1. Sc₃Zn₂CdGa₃O₁₂ (Cm, #8), -3% strain along [010], no Poisson relaxation: GGA-PBEsol energy relative to the unstrained cell 8.970 meV/atom, uniaxial stress, positive in tension -8.026 GPa
2. BiTe (R-3m), +2.25% biaxial strain in the (0001) plane, other dimensions held: PET-MAD-S 1.6 (machine-learned potential) (remark: doubtful: it relaxed to a cell whose proportions differ from the given one's by over 8%) energy relative to the unstrained cell 11.14 meV/atom, mean in-plane stress, positive in tension 2.250 GPa
3. RuCoSi4 (R-3m): GGA-PBE formation energy -0.3 eV per atom
4. Ti₄Nb₄C₅ (Cm, #8): PET-OMat-S (machine-learned potential) bulk modulus 192 GPa
5. TaNbN₂ (Pmm2, #25), +2% (001) biaxial strain: LDA density of states within about 0.2 eV of the Fermi level 0.056 states/eV per atom
6. AlTaCl8 (P2): PBE+D3(BJ) volume 28 Å³ per atom
7. In₂AlPAs₂ (P3m1, #156): PET-OMAD-S (machine-learned potential) elastic constant C44 25.44 GPa
8. CaCd₂As₂ (P-3m1, #164), -1.5% (0001) biaxial strain: PBEsol+D3 electron effective mass 0.05 electron masses